Calculations on monoclinic Ni2Co3Si10 (space group C2/m) (ε_[010] = +1%, uniaxial) with MACE-MPA-0 (machine-learned potential) yield a volume of 13.1 Å³/atom.

With PBEsol, we obtain for cubic YLu (space group Pm-3m) an energy of formation of 0.13 eV/atom.

With PET-OMat-S (machine-learned potential), we obtain for hexagonal MoZrN2 (space group P-6m2) (pressurized to 7.5 GPa) a volume of 10.7 Å³/atom.

Calculations on trigonal MoSnSe4 (space group P-3m1) with PBE+D3(BJ) yield a volume of 22.1 Å³/atom.

With HSEsol, we obtain for trigonal InSc2N3 (space group P-3m1) (biaxially strained by -2% in the (10-10) plane) a calculated smallest direct gap of 2.495 eV.

Calculations on GeSi2N4 (space group P21/m) (-1% biaxial strain in the (001) plane) with revPBE yield a calculated smallest direct gap of 3.710 eV.

Calculations on TiTaSi4 (space group Amm2) with PBE yield a density of states within about 0.2 eV of the Fermi level of 0.452 states/eV per atom.

Calculations on Sn4CdS5 (space group I-4m2) with HSE06 (remark: doubtful: the gap is so narrow that the bands may be crossed or inverted) yield a calculated smallest direct gap of 0.773 eV.

With SCAN, we obtain for GeSi11 (space group P3m1) a calculated smallest direct gap of 1.282 eV.

With LDA, we obtain for orthorhombic Rh3OsB8 (space group Amm2) (ε_biax = -2.4% in the (001) plane, all other strains zero) a mean distance to the nearest neighbour of 1.867 Å, a shortest distance from Os to its first shell of neighbours of 2.121 Å and a longest distance from Os to its first shell of neighbours of 2.213 Å.

Calculations on tetragonal AgHfGe (space group I4/mmm) with PET-MAD-S 1.6 (machine-learned potential) yield a bulk modulus of 128 GPa.

With PBE, we obtain for orthorhombic InPS3 (space group Immm) a hole mass (harmonic mean over directions) of 0.948 m_e.

Calculations on Sn4S3Se5 (space group Cm) (Cm order with 50% unlike pairs) with PET-OMat-S+D3(BJ) (machine-learned potential) yield a volume of 24.7 Å³/atom.

With GLLB-SC, we obtain for tetragonal BaO2 (ε_[100] = +1%, uniaxial) a calculated smallest direct gap of 5.365 eV.

With r2SCAN, we obtain for cubic TiHf3N4 (space group Pm-3m) (biaxially strained by +1% in the (111) plane) a volume of 11.2 Å³/atom.

With LDA, we obtain for trigonal Ga2NP (space group P3m1) (ε_biax = -1.5% in the (0001) plane, all other strains zero) a calculated band gap of 0.00 eV.